Computed values

HSE06 run on cubic Cs₂I₆Ti finished: computed band gap = 1.79 eV [experimental value: band gap 1.02 eV]
HSE06 run on BCuO₂ (#9) finished: electronic permittivity = 3.01, lowest optical vibration at Γ = 85 cm⁻¹, highest vibration at Γ, with the longitudinal shift = 1534 cm⁻¹